Formula & System & Functional & Remark & Common logarithm of the N$_{2}$ jump rate over the lowest barrier, per second, 100 °C, charge state 0 & Common logarithm of the N$_{2}$ jump rate over the lowest barrier, per second, 250 °C, charge state 0 & Common logarithm of the N$_{2}$ jump rate over the lowest barrier, per second, 400 °C, charge state 0 \\
\hline
N$_{2}$ as a molecular interstitial in an amorphous InGaZnO$_{4}$ model obtained by cooling at 270 K ps⁻¹ & averaged over sites bordering voids & HISS + transition-state theory with r2SCAN prefactors & a learned potential made the glass; not checked against measurements; a lower hop is often missed; one hop doesn't show how mobile it is & -14.8 & -7.1 & -2.8 \\